{"formula": "alpha-quartz SiO2", "sg": "P3_221, no. 154", "case": "boron at an interstitial site, charge -1, C1 symmetry, atom: the defect's B, with 1 O and 2 Si as neighbours", "xc": "DFT (r2SCAN)", "on-site force constant (stiffest axis, with all other atoms held) [eV/Å²]": 52.9, "on-site force constant (middle axis, with all other atoms held) [eV/Å²]": 28.3, "on-site force constant (softest axis, with all other atoms held) [eV/Å²]": 9.22}
{"formula": "4H-SiC", "case": "oxygen replacing carbon, 4H polytype, charge +2, C3v symmetry, atom: the defect's O, with 4 Si as neighbours", "xc": "DFT (r2SCAN)", "on-site force constant (stiffest axis, with all other atoms held) [eV/Å²]": 8.64, "on-site force constant (middle axis, with all other atoms held) [eV/Å²]": 8.51, "on-site force constant (softest axis, with all other atoms held) [eV/Å²]": 8.37}
{"formula": "diamond cubic Si", "sg": "Fd-3m", "case": "Te on Si's site next to interstitial F, charge +1, C3v symmetry, atom: the defect's F, with 1 Si as neighbours", "xc": "DFT (r2SCAN)", "on-site force constant (stiffest axis, with all other atoms held) [eV/Å²]": 17.8, "on-site force constant (middle axis, with all other atoms held) [eV/Å²]": 4.98, "on-site force constant (softest axis, with all other atoms held) [eV/Å²]": 4.91}